Simulation summary

Compound; Symmetry; Case; Functional; Remark; Total magnetic moment per atom [μB per atom]
chromium manganese silicide CrMn2Si; No. 123; (110) surface plane, d_slab = 5.9 Å; DFT-PBEsol; doubtful; 0.34
lanthanum manganese titanium germanide LaMnTiGe2; No. 119; -; DFT-r2SCAN; doubtful; 0.44
Fe-Ga-Al compound Fe3GaAl2; No. 123; (110) surface plane, d_slab = 8.1 Å; DFT-PBEsol; -; 0.70
niobium rhenium selenide Nb3ReSe8; No. 8; 2D slab, layer count 2; rVV10; -; 0.09
Fe-Co compound Fe5Co3; No. 139; (100) surface plane, d_slab = 7.9 Å; DFT-r2SCAN; -; 2.44
GdO2; C2/m; (010) surface, 3.9 Å film; DFT-r2SCAN; -; 2.33
TiTaO4; P21/c; (010) surface, 9.4 Å film; DFT-r2SCAN; -; 0.17
Sc-Zr-Co compound ScZr4Co5; No. 123; -; DFT (LDA); -; 0.00
ClFeO2Sr; No. 12; -; DFT-HSE06; not the ground state; 1.00
iron chromium selenide FeCr2Se4; No. 12; (010) surface plane, d_slab = 7.2 Å; DFT-HSE06; -; 1.43
CaMnOS(100); No. 36; d_slab = 9.4 Å; DFT-HSE06; not the ground state; 1.25
Co2GeMn2Si; No. 187; -; DFT-HSE06; -; 1.47
Mg-Nb-Co compound MgNbCo2; No. 225; (110) surface plane, d_slab = 8.4 Å; DFT-PBEsol; -; 0.00
VMoO5; P4/n; -; DFT-PBEsol; doubtful; 0.09
chromium aluminum selenide CrAlSe3; No. 11; -; DFT-HSE06; -; 0.60
potassium sodium chromium fluoride K2NaCrF6; No. 225; (110) surface plane, d_slab = 5.8 Å; DFT (LDA); -; 0.30
Cr-Rh compound CrRh3; No. 221; -; DFT-HSE06; -; 0.47
Fe-Rh-Al compound FeRh2Al3; No. 123; (110) surface plane, d_slab = 4.1 Å; DFT-r2SCAN; -; 0.40
samarium vanadium oxide SmVO3; No. 62; -; HSEsol; -; 1.40
W-Mo-Co compound W2Mo2Co; No. 8; (010) surface plane, d_slab = 4.7 Å; HISS; -; 0.39
Cr-Al compound CrAl2; No. 141; -; DFT-r2SCAN; -; 0.93
Sr2CuFeO3S; P4/nmm; (100) surface, 3.8 Å film; DFT-PBEsol; doubtful: a reported test of magnetic order or of stability may not show what is said of it; 0.60
HfMoNbO8Ti; No. 3; -; DFT-r2SCAN; -; 0.25
potassium rhenium hydride K3ReH6; No. 225; -; PBEsol+SOC; -; 0.19